Q: What does DFT-r2SCAN give for an La atom inserted into amorphous MgAl2O4 (charge state +3, averaged over cells) (remark: not checked against measurements; a learned potential made the glass; a lower path may be missing)?
A: The barrier to migrate 10 Å from its lowest site is 4.39 eV.

Q: What does LAK on r2SCAN geometries give for an In atom (bonded to 6 O; 3.31 Å from the defect) at an O vacancy holding one H (charge +1; as H on metal; the missing O was bonded to 2 In and 1 Ga; nearest metals Ga at 1.7 Å, In at 2.2 Å, In at 2.3 Å, In at 3.6 Å and In at 3.7 Å) in a-InGaO (In:Ga = 1:1) (remark: such values missed their lab check, which had only other elements; a learned potential made the glass)?
A: The quadrupole coupling C_Q of ¹¹⁵In is 200 MHz.

Q: What does PBEsol on r2SCAN geometries give for Ca_Al in Mo3Al (Pm-3n) (element-rich limits at μi = μi(pure element) or where a vacancy formation energy reaches zero, other compounds neglected) (remark: not checked against measurements)?
A: The solution energy (Mo-rich, Ca from bulk Ca) is 3.63 eV and the solution energy (Al-rich, Ca from bulk Ca) is 4.59 eV.

Task: estimate the DFT-r2SCAN result for a Ga atom (bonded to 4 O; 3.42 Å from the defect) at interstitial H (charge -1; as H on metal; nearest metals Zn at 1.6 Å, Zn at 1.8 Å, Ga at 3.2 Å, Ga at 3.4 Å and Zn at 3.5 Å) in a-GaZnO (Ga:Zn = 1:2) (remark: not checked against measurements; a learned potential made the glass; usually not the lowest form at this charge; includes a lasting rearrangement of the glass; without the cell's charged background, about 0.2 eV higher per unit of positive charge; with the core hole its sign may differ).
Answer: initial-state Ga 1s binding-energy shift (relative to its element's mean in the defect-free film) 0.04 eV and initial-state Ga 1s binding-energy shift (relative to the same atom without the defect) 0.02 eV

Q: What does HISS give for the V_O–V_Hf complex in monoclinic hafnium oxide (P21/c) (O site with Hf coordination number 3 and average bond distance 2.08 Å, supercell moment 2 μB for charge +2, 1 μB for charge +1) (remark: from an extrapolated curve; such barriers missed their lab check, and real ones can be far lower)?
A: The classical capture barrier from the configuration-coordinate curves (electron capture at charge +2) is 2.21 eV.

Q: What does r2SCAN with HSE06 band edges give for Mn on Al's site in ScAl7N8 (Cm) (an ordered alloy, on the 2a site with 4 N neighbours at a mean 1.91 Å) (remark: such peaks were too low in GaN; this method missed its lab check on levels)?
A: The emission peak if radiative (electron capture at charge 0) is 1.99 eV.

Task: estimate the PBEsol ΔSCF on HSE06 geometries result for a Zr atom (bonded to 6 O at 2.04 to 2.30 Å and 1 Si at 2.76 Å; 2.1 Å from the defect's centre; 1.3 Å into the orthorhombic Hf0.5Zr0.5O2 from the interface) at an O vacancy (charge -2; 0.4 Å into the orthorhombic Hf0.5Zr0.5O2 from the interface) in a stack of orthorhombic-phase (100) Hf0.5Zr0.5O2 on top of a-SiO2 (remark: atoms' shifts narrowly missed their lab check; one small model of the interface; the alloy is an ordered stand-in).
Answer: core-level Zr 3d binding-energy shift (relative to the same atom without the defect) -1.69 eV, initial-state part of the Zr 3d shift (relative to the same atom without the defect) -1.14 eV and final-state (screening) part of the Zr 3d shift (relative to the same atom without the defect) -0.55 eV

Q: What does transition-state theory with Eckart tunneling on r2SCAN-D4//ωB97X-D3(BJ) give for the gas-phase ligand exchange MoHCp(CO)3 + AlCl3 → MoCpCl(CO)3 + AlHCl2 (remark: not checked against measurements)?
A: The log10 of the rate constant in cm³ molecule⁻¹ s⁻¹ (100 °C, high-pressure limit) is -25.9, the log10 of the rate constant in cm³ molecule⁻¹ s⁻¹ (200 °C, high-pressure limit) is -23.3, the log10 of the rate constant in cm³ molecule⁻¹ s⁻¹ (300 °C, high-pressure limit) is -21.8 and the log10 of the rate constant in cm³ molecule⁻¹ s⁻¹ (400 °C, high-pressure limit) is -20.7.